{"formula": "Cs₄RbAgO₂Te", "sg": "P4/mmm", "xc": "HSE06", "remark": "doubtful: it includes the strain energy of another functional's geometry", "energy of mixing from Cs5AgO2Te and Rb5AgO2Te in the P4/mmm structure [meV/atom]": 6.605}